Computed values

rev-vdW-DF2 run on Ni2SbPS6 (P31m), neutral Sb-on-Ni antisite, 30-atom cell finished: mean outward shift of the defect site's first shell of neighbours = 0.349 Å, largest shift of a host atom = 0.382 Å
PBE run on MgZnW2O8 (P2), V substituting for W (site 1 of 2), 1 in 8 finished: lattice constant a = 4.722 Å, lattice constant b = 5.783 Å, lattice constant c = 4.954 Å, mean distance from the doped site to its 6 nearest neighbours = 1.943 Å, change in volume per atom = -0.641 %
r2SCAN run on GaIn2Sb3 (Cc) finished: lattice constant a = 13.56 Å, lattice constant b = 7.831 Å, lattice constant c = 8.697 Å, density = 5.582 g/cm³, mean distance to the nearest neighbour = 2.714 Å, β of the conventional cell = 121.1 °
PBEsol run on SnGe (F-43m), (110) slab, 8.7 Å thick hydrogen-passivated film finished: electron affinity = 3.8 eV
PBEsol run on Al6Cu2AgCo (P3m1) finished: energy of formation = -0.3 eV per atom
PBEsol run on Sn3SiC4 (P-43m), neutral Si-on-Sn antisite, 32-atom cell finished: mean outward shift of the defect site's first shell of neighbours = -0.213 Å, largest shift of a host atom = 0.213 Å
revPBE run on Si5Ge2Sn3 (R3m) finished: density of states within about 0.4 eV of the Fermi level = 0.068 states/eV per atom
PBEsol run on tetragonal ZrOS (P4/nmm) (remark: doubtful: it includes the strain energy of another functional's geometry) finished: energy of formation = -2.6 eV per atom
LDA run on ZnCdMg2O4 (P3m1), (11-20) slab, 8.2 Å thick layer finished: electron affinity = 4.3 eV
PET-OMat-S (machine-learned potential) run on Sn2Ge2SeTe3 (Cm), (010) slab, 4.3 Å thick layer finished: surface energy = 0.2 J/m²
PBE0@PBE run on RbBa2PCl2 (P-6m2) finished: calculated smallest direct gap = 2.806 eV
LDA run on Bi3SbTe6 (Cm), 2D sheet, 1-layer finished: hole mass (harmonic mean over directions) = 0.412 m_e